Computed values

| crystal | symmetry | method | result |
|---|---|---|---|
| tetragonal In4PdPt3Sr2 | P-4m2, tetragonal | r2SCAN | distance between the nearest platinum and indium atoms 2.64 Å; distance between the nearest palladium and indium atoms 2.68 Å; distance between the nearest strontium and palladium atoms 3.44 Å |
| trigonal GaINiO6 | P-31c, trigonal | r2SCAN | distance between the nearest iodine and oxygen atoms 1.89 Å; distance between the nearest gallium and oxygen atoms 1.97 Å; distance between the nearest nickel and oxygen atoms 2.11 Å |
| monoclinic I4In2NaTl | P2/m, monoclinic | r²SCAN+rVV10 | distance between the nearest sodium and iodine atoms 3.28 Å; distance between the nearest indium and iodine atoms 3.39 Å; distance between the nearest thallium and iodine atoms 3.42 Å |
| trigonal CaLaO6Pu | P-31c, trigonal | r2SCAN | distance between the nearest plutonium and oxygen atoms 2.00 Å; distance between the nearest calcium and oxygen atoms 2.32 Å; distance between the nearest lanthanum and oxygen atoms 2.46 Å |
| rhombohedral Ag2Br6HgSr | R3, rhombohedral | r²SCAN+rVV10 | distance between the nearest mercury and bromine atoms 2.78 Å; distance between the nearest silver and bromine atoms 2.80 Å; distance between the nearest strontium and bromine atoms 3.00 Å |
| triclinic C26H46O4 | P-1, triclinic | r²SCAN+rVV10 | distance between the nearest carbon and hydrogen atoms 1.08 Å; distance between the nearest carbon and oxygen atoms 1.36 Å; nearest-neighbour C–C distance 1.39 Å |
| orthorhombic KTeTl | Pnma, orthorhombic | r²SCAN+rVV10 | distance between the nearest thallium and tellurium atoms 3.21 Å; distance between the nearest potassium and tellurium atoms 3.42 Å |
| Cs2LiNiF6 | C2/m | r²SCAN+U | distance between the nearest nickel and fluorine atoms 1.79 Å; distance between the nearest lithium and fluorine atoms 1.99 Å; distance between the nearest cesium and fluorine atoms 3.09 Å |
| monoclinic BaMg3Sn2 | C2/m, monoclinic | r2SCAN | distance between the nearest magnesium and tin atoms 2.85 Å; distance between the nearest barium and tin atoms 3.65 Å |
| GaTi2V2Se8 | Imm2 | r2SCAN | distance between the nearest gallium and selenium atoms 2.43 Å; distance between the nearest titanium and selenium atoms 2.44 Å; distance between the nearest vanadium and selenium atoms 2.49 Å |
| tetragonal AgNaPo | P4/nmm, tetragonal | r²SCAN+rVV10 | distance between the nearest silver and polonium atoms 2.99 Å; distance between the nearest sodium and polonium atoms 3.26 Å |
| orthorhombic MnPtZn2 | Pmmn, orthorhombic | r2SCAN | distance between the nearest manganese and zinc atoms 2.65 Å; distance between the nearest platinum and zinc atoms 2.66 Å |
| NaMgAsTe3 | P21/m | r²SCAN+rVV10 | distance between the nearest arsenic and tellurium atoms 2.64 Å; distance between the nearest magnesium and tellurium atoms 2.79 Å; distance between the nearest sodium and tellurium atoms 3.11 Å |
| trigonal At2Sr | P-3m1, trigonal | r²SCAN+rVV10 | distance between the nearest strontium and astatine atoms 3.37 Å |
| CmBr3 | Cmcm | r²SCAN+rVV10 | Cm–Br nearest-neighbor distance 2.88 Å |
| rhombohedral Ni3PdSe6 | R3, rhombohedral | r2SCAN | distance between the nearest nickel and selenium atoms 2.41 Å; distance between the nearest palladium and selenium atoms 2.52 Å |
| cubic CoIn4 | Im-3m, cubic | r2SCAN | distance between the nearest cobalt and indium atoms 2.65 Å |
| tetragonal AlCuGa | P4_2/mmc, tetragonal | r2SCAN | distance between the nearest copper and aluminum atoms 2.48 Å; distance between the nearest copper and gallium atoms 2.48 Å |
| CeCo9Si4 | I4/mcm | r2SCAN | nearest-neighbour Co–Co distance 2.26 Å; distance between the nearest cobalt and silicon atoms 2.30 Å; distance between the nearest cerium and cobalt atoms 3.12 Å |
| monoclinic CaCl6Mn2 | C2/m, monoclinic | r²SCAN+U+rVV10 | distance between the nearest manganese and chlorine atoms 2.53 Å; distance between the nearest calcium and chlorine atoms 2.69 Å |
| CaRu4As12 | Im-3 | r2SCAN | distance between the nearest ruthenium and arsenic atoms 2.46 Å; distance between the nearest calcium and arsenic atoms 3.25 Å |
| orthorhombic AlCeCu4 | Cmmm, orthorhombic | r2SCAN | distance between the nearest copper and aluminum atoms 2.55 Å; distance between the nearest cerium and copper atoms 2.92 Å |
| orthorhombic HNa4O5V | Pnma, orthorhombic | r2SCAN | distance between the nearest oxygen and hydrogen atoms 0.96 Å; distance between the nearest vanadium and oxygen atoms 1.71 Å; distance between the nearest sodium and oxygen atoms 2.29 Å |
| Zn3As2O6 | P21/c | r2SCAN | distance between the nearest arsenic and oxygen atoms 1.77 Å; distance between the nearest zinc and oxygen atoms 1.94 Å |
| Heusler LuNi2Sn | Fm-3m | r2SCAN | distance between the nearest lutetium and nickel atoms 2.75 Å; distance between the nearest nickel and tin atoms 2.75 Å |
| orthorhombic BMgO4Sc | Pmc2_1, orthorhombic | r2SCAN | distance between the nearest boron and oxygen atoms 1.36 Å; distance between the nearest scandium and oxygen atoms 1.95 Å; distance between the nearest magnesium and oxygen atoms 2.00 Å |
| RbNaPuBr6 | P-31c | r²SCAN+rVV10 | distance between the nearest plutonium and bromine atoms 2.76 Å; distance between the nearest sodium and bromine atoms 2.93 Å; distance between the nearest rubidium and bromine atoms 3.36 Å |
| hexagonal Au2NiZn3Zr3 | P-62m, hexagonal | r2SCAN | distance between the nearest nickel and zinc atoms 2.51 Å; distance between the nearest gold and zinc atoms 2.72 Å; distance between the nearest zirconium and nickel atoms 2.72 Å |
| monoclinic Ba3GaSn3 | C2/m, monoclinic | r2SCAN | distance between the nearest gallium and tin atoms 2.80 Å; nearest-neighbour Sn–Sn distance 2.97 Å; distance between the nearest barium and tin atoms 3.35 Å; distance between the nearest barium and gallium atoms 3.60 Å |
| orthorhombic Mn2NZn | Cmcm, orthorhombic | r2SCAN | distance between the nearest manganese and nitrogen atoms 2.01 Å; nearest-neighbour Zn–Zn distance 2.44 Å |
| monoclinic CeNpP4Sr2 | P2/m, monoclinic | r²SCAN+rVV10 | distance between the nearest neptunium and phosphorus atoms 2.82 Å; distance between the nearest cerium and phosphorus atoms 2.85 Å; distance between the nearest strontium and phosphorus atoms 3.09 Å |
| tetragonal Ag2BaSi2 | P4/nmm, tetragonal | r2SCAN | distance between the nearest silver and silicon atoms 2.63 Å; distance between the nearest barium and silver atoms 3.46 Å |